The C_{O}-Vac_{O} associate in m-hafnia (charge -1, spin 1/2, on the O site with 4 Hf at a mean 2.20 Å and the O site with 3 Hf at a mean 2.08 Å, about C1 symmetry, nucleus: O with 3 Hf at 2.05 to 2.14 Å, 3.61 Å from the atom with the most spin) was studied in r²SCAN on HSE06 geometries (remark: in a test radical the isotropic part was over 25% off the all-electron value), where its ¹⁷O A_iso equals -12.6 MHz and its ¹⁷O dipolar hyperfine coupling T (A∥ = a_iso + 2T) equals -2.96 MHz.
An Al_{i} center in α-aluminum oxide in R-3c (charge 0, spin 1/2, about C3 symmetry, nucleus: O with 4 Al at 1.81 to 2.02 Å, 1.81 Å from the atom with the most spin, mean of 3 alike) was studied in r²SCAN on HSE06 geometries (remark: the state is in doubt; in a test radical the isotropic part was over 25% off the all-electron value), where its ¹⁷O A_iso equals -81.1 MHz and its ¹⁷O dipolar hyperfine coupling T (A∥ = a_iso + 2T) equals -8.02 MHz.
Within HSE06, the F_{O}-F_{O} associate in alpha-quartz silica (charge +1, spin 1/2, about C1 symmetry, nucleus: O with 2 Si at 1.58 to 1.64 Å, 3.38 Å from the atom with the most spin) (remark: this charge is never the stable one) is found to have a ¹⁷O A_iso of -57.1 MHz, a ¹⁷O dipolar hyperfine coupling T (A∥ = a_iso + 2T) of -5.39 MHz, an oxygen-17 quadrupole coupling constant (QCC) of -6.13 MHz, an asymmetry parameter of the electric-field-gradient (EFG) tensor of 0.12, an atomic spin population (Voronoi partitioning) of 0.043 electrons and a s contribution to the site's PAW-sphere spin magnetisation of 0.006 electrons.
The N_{O}-H_{i} associate in wurtzite zinc oxide in P63mc (charge +1, spin 1/2, about Cs symmetry, nucleus: O with 4 Zn at 1.91 to 2.00 Å, 3.23 Å from the atom with the most spin, mean of 2 alike) was studied in PBEsol on HSE06 geometries, where its ¹⁷O A_iso equals -1.31 MHz, its ¹⁷O dipolar hyperfine coupling T (A∥ = a_iso + 2T) equals -5.05 MHz, its oxygen-17 quadrupole coupling constant (QCC) equals -0.72 MHz and its atomic spin population (Voronoi partitioning) equals 0.029 electrons.